Simulation summary

LuBiO$_4$ (lutetium bismuth oxide) in P2$_1$/c, -1% uniaxial strain parallel to [001] by HSE06 → calculated band gap 2.4 eV
indium(I) selenide in Fmm2, external pressure of 1.5 GPa by TM (remark: doubtful: it relaxed to a cell whose proportions differ from the given one's by over 8%) → volume 24 Å³/atom
VNbO$_5$ (vanadium niobium oxide) in P4/nmm, +1.5% uniaxial strain parallel to [100] by r2SCAN+D3(BJ) → volume 13 Å³/atom
TiPtTe$_4$ (titanium platinum telluride) in P-3m1 by optB88-vdW → density of states within about 0.4 eV of the Fermi level 0.580 states/eV per atom
Sn$_5$SiGe$_6$ in P3m1, -1% isotropic strain within the (0001) plane by MS-B86bl → density of states within about 0.4 eV of the Fermi level 0.069 states/eV per atom
intermetallic CaMgSn$_2$Al in I-4m2 by MACE-MPA-0 (machine-learned potential) → volume 26 Å³/atom
In$_6$Al$_2$O (indium aluminum oxide) in Fm-3m by PET-OMat-S (machine-learned potential) (remark: without LO-TO splitting) → highest zone-center phonon 160 cm-1
Na$_2$TeF$_6$ in P-31m, ordered P-31m structure with 33% unlike-atom pairs by DSH (remark: doubtful: the k-mesh, or the interpolation on it, may be too coarse) → calculated band gap 5.6 eV